## B2 ZrZn (211) surface
r2SCAN+rVV10 results
γ$_{surf}$: 2.13 J m⁻²

## tetragonal Zr$_{2}$Cu (103) surface
r²SCAN results
γ$_{surf}$: 1.74 J m⁻²

## orthorhombic Al$_{4}$SiC$_{4}$ (001) surface (Pnma, #62)
r²SCAN results
γ$_{surf}$: 1.95 J m⁻²

## A15 Mo$_{3}$Ir (310) surface
r²SCAN results
γ$_{surf}$: 3.03 J m⁻²

## trigonal LiMgIn (10-10) surface (P3m1, #156)
r²SCAN results
remark: perhaps lowered by a distortion
γ$_{surf}$: 0.60 J m⁻²

## tetragonal ZnInGaSe$_{4}$ (101) surface (I-4, #82)
r²SCAN results
γ$_{surf}$: 0.45 J m⁻²

## tetragonal Zr$_{2}$Ga (103) surface (I4/mcm, #140)
r²SCAN results
γ$_{surf}$: 1.97 J m⁻²

## rhombohedral Ca$_{2}$Hf$_{7}$O$_{16}$ (11-26) surface (R-3, #148)
r²SCAN results
γ$_{surf}$: 1.30 J m⁻²

## monoclinic CoPt$_{3}$Bi$_{8}$ (001) surface (P2/m, #10), spin-paired calculation
r2SCAN+rVV10 results
γ$_{surf}$: 1.00 J m⁻²

## tetragonal Sr$_{2}$Pt$_{4}$As$_{3}$ (110) surface (I-4m2, #119)
r²SCAN results
γ$_{surf}$: 0.80 J m⁻²

## Sc5Ga3 (C2/m), (110) surface
r²SCAN results
γ$_{surf}$: 1.45 J m⁻²

## trigonal ZrSnSe$_{4}$ (10-16) surface (P-3m1, #164)
r²SCAN results
γ$_{surf}$: 0.26 J m⁻²

## orthorhombic Sc$_{4}$CoGe$_{8}$ (001) surface (Pmm2, #25), spin-paired calculation
r²SCAN results
γ$_{surf}$: 1.25 J m⁻²

## Sr2GaSbO6 (I4/m), (001) surface
r²SCAN results
γ$_{surf}$: 1.33 J m⁻²

## orthorhombic Cu$_{2}$CdSiS$_{4}$ (110) surface (Pmn2$_{1}$, #31)
r²SCAN results
γ$_{surf}$: 0.33 J m⁻²

## tetragonal Ru$_{3}$Si (001) surface (P4/mmm, #123)
r²SCAN results
γ$_{surf}$: 2.52 J m⁻²

## rhombohedral Zr$_{3}$NbCo$_{8}$ (01-15) surface (R3m, #160)
r²SCAN results
γ$_{surf}$: 2.41 J m⁻²

## orthorhombic Zr$_{3}$GaC (011) surface (Cmcm, #63)
r²SCAN results
γ$_{surf}$: 1.85 J m⁻²

## monoclinic Ni$_{3}$Cu$_{13}$ (001) surface (C2/m, #12), spin-paired calculation
r²SCAN results
γ$_{surf}$: 1.67 J m⁻²

## orthorhombic CaAuIn$_{2}$ (010) surface (Cmcm, #63)
r²SCAN results
γ$_{surf}$: 0.72 J m⁻²

## GeSb3Se6 (R3), (11-23) surface
r2SCAN+rVV10 results
γ$_{surf}$: 0.23 J m⁻²

## tetragonal SrSeO$_{4}$ (114) surface (I4$_{1}$/a, #88)
r2SCAN+rVV10 results
γ$_{surf}$: 0.76 J m⁻²

## tetragonal Cu$_{2}$BeSiTe$_{4}$ (102) surface (I-42m, #121)
r2SCAN+rVV10 results
γ$_{surf}$: 0.54 J m⁻²

## monoclinic SrP$_{2}$ (010) surface (P2$_{1}$/c, #14)
r2SCAN+rVV10 results
remark: may be polar
γ$_{surf}$: 0.94 J m⁻²